Calculated properties

We ran r²SCAN+rVV10 on the etch step (*Ge)3GeCl + H2O(g) → (*Ge)2GeCl(OH) + *GeH (H2O breaking the Ge-Ge back bond) on Ge(111), with one Cl on each top Ge atom (1.25 nm² cell) and found that its ZPE correction to the activation energy from the adsorbed state is -0.09 eV, its ΔZPE (separated reactants → TS) is -0.06 eV, its zero-point energy correction to the adsorption energy prior to reaction is 0.03 eV and its zero-point term in the energy of reaction, referenced to the separated reactants is 0.00 eV.
We ran RPBE at r²SCAN's lattice on a complex of a native C interstitial and a Ti atom occupying a Si lattice site in 4H-SiC (4H structure, net charge -2, Cs-symmetric geometry) and found that its bond length r(C–C) in the defect center is 1.462 angstrom.
We ran LAK on r²SCAN geometries on a Zn atom (bonded to 4 O at 1.89 to 2.01 Å) (the lower in coupling of 2 such) in glassy InGaZnO₄ (non-defective cell, melt-quench realization 6) (remark: such values missed their lab check; a learned potential made the glass) and found that its ⁶⁷Zn C_Q is -21.8 MHz.
When a complex of interstitial H and a C atom occupying an O lattice site in alpha-quartz SiO₂ (charge 0, spin 1/2, about C1 symmetry, nucleus: C with 1 H at 1.08 Å and 2 Si at 1.80 Å, part of the defect and with the most spin) is calculated with r²SCAN on HSE06 geometries (remark: in a test radical the isotropic part was over 25% off the all-electron value), the carbon-13 contact hyperfine coupling is 117 MHz and the dipolar ¹³C hyperfine coupling constant T (A∥ = a_iso + 2T) is 73.5 MHz.